Calculated properties

## thermal ALD, film: Mo5Si3, starting surface: Mo5Si3(110), Si-terminated, pulse sequence: Mo(C6H6)2, Si2Cl6, H2, doses: 10 Pa for 2 s then 100 Pa for 10 s then 100 Pa for 10 s, with 5 s purges
a mean-field microkinetic model on RPBE//rev-vdW-DF2 (worse than guessing on published processes) results
remark: this model missed its lab check; the model has no sink for the precursor's carbon, so any that stays limits growth; no growth of Mo5Si3; that may be false, as this functional puts deposition too far uphill
net Mo growth per cycle (100 °C): 0.00 atoms/nm²
net Si growth per cycle (100 °C): 0.00 atoms/nm²
net Mo growth per cycle (200 °C): 0.00 atoms/nm²
net Si growth per cycle (200 °C): 0.00 atoms/nm²
net Mo growth per cycle (300 °C): 0.00 atoms/nm²
net Si growth per cycle (300 °C): 0.00 atoms/nm²